K6Lu5O12V (P-3m1) | r²SCAN+U (remark: the magnetic order is undecided) | net spin moment: 0.08 Bohr magnetons per atom
Ba2As (P-3m1) | r²SCAN+rVV10 | net spin moment: 0.00 Bohr magnetons per atom
LiFe3O5 (P21) | GGA-PBE | net spin moment: 0.00 Bohr magnetons per atom
LaOsBN (P4/nmm) | GGA-PBE | net spin moment: 0.00 Bohr magnetons per atom
SrScF5 (C2/c) | r²SCAN | net spin moment: 0.00 Bohr magnetons per atom
MnNiP (P4/nmm) | r²SCAN+rVV10 | net spin moment: 0.00 Bohr magnetons per atom
BCu3S3 (R3c) | HSE | net spin moment: 0.00 Bohr magnetons per atom
MgNi2P2 (I4/mmm) | r²SCAN | net spin moment: 0.00 Bohr magnetons per atom
CrF6NaPd (R3) | r²SCAN+U | net spin moment: 0.00 Bohr magnetons per atom
Ga2Np (P6/mmm) | r²SCAN | net spin moment: 0.00 Bohr magnetons per atom
La3N7Re2 (I4/mmm) | r²SCAN | net spin moment: 0.00 Bohr magnetons per atom
As3NaZn4 (R-3m) | r²SCAN | net spin moment: 0.00 Bohr magnetons per atom
AsBa3Bi (R3c) | r²SCAN | net spin moment: 0.00 Bohr magnetons per atom
BaMn2NaO6 (P63/mmc) | r²SCAN+U | net spin moment: 0.00 Bohr magnetons per atom
Ba3Er4O9 (R32) | r²SCAN (remark: 4f moments left out) | net spin moment: 0.00 Bohr magnetons per atom
bct elemental silicon (I4/mmm) | r²SCAN | net spin moment: 0.00 Bohr magnetons per atom